{"formula": "BaMg2Ge2", "sg": "I4/mmm", "xc": "HSE06 hybrid DFT", "E_form [eV/atom]": -0.53}
{"formula": "InAuSb₂", "sg": "Pmm2, no. 25", "xc": "mBEEF", "remark": "doubtful: the cells may differ in a second way, such as a distortion that only some of them made, so their differences needn't come from the stated change", "E_form [eV/atom]": -0.04}
{"formula": "In₂Ga₃AlP₂As₄", "sg": "P1, no. 1", "xc": "DFT (PBEsol)", "E_form [eV/atom]": -0.29}
{"formula": "GaAl₂PAs₂", "sg": "Imm2, no. 44", "xc": "DFT-LDA", "E_form [eV/atom]": -0.45}
{"formula": "ZnTi₅", "sg": "P6̄m2, no. 187", "xc": "r2SCAN meta-GGA", "E_form [eV/atom]": 0.00}
{"formula": "TaMoCN", "sg": "P3̄m1, no. 164", "xc": "r2SCAN meta-GGA", "E_form [eV/atom]": -0.50}
{"formula": "ordered Sn₀.₂Ge₀.₈", "sg": "R3m, no. 160", "xc": "PET-OMat-S (machine-learned potential)", "E_form [eV/atom]": 0.04}
{"formula": "IrRh₂Te₃S₆", "sg": "C2/m, no. 12", "xc": "PET-OMAD-S (machine-learned potential)", "E_form [eV/atom]": -0.32}
{"formula": "Sn2Pb3Si3", "sg": "Cmm2", "xc": "HSE06 hybrid DFT", "E_form [eV/atom]": 0.32}
{"formula": "SbTe₃Se₂", "sg": "Pm, no. 6", "xc": "DFT-LDA", "E_form [eV/atom]": -0.05}
{"formula": "manganese thiochromite", "sg": "P1̄, no. 2", "xc": "HSE06 hybrid DFT", "remark": "doubtful: it includes the strain energy of another functional's geometry", "E_form [eV/atom]": -1.02}
{"formula": "Fe5Co", "sg": "Cmmm", "xc": "DFT (PBEsol)", "E_form [eV/atom]": 0.00}
{"formula": "NaAgAlF6", "sg": "C2", "xc": "SOGGA", "E_form [eV/atom]": -2.48}
{"formula": "NaK₂P", "sg": "Fm3̄m, no. 225", "xc": "r2SCAN meta-GGA", "E_form [eV/atom]": -0.22}
{"formula": "V₂MoRu", "sg": "P4/mmm, no. 123", "xc": "PET-OMAD-S (machine-learned potential)", "E_form [eV/atom]": -0.26}
{"formula": "ordered InAs₀.₅Sb₀.₅", "sg": "Cm, no. 8", "xc": "r2SCAN meta-GGA", "E_form [eV/atom]": -0.30}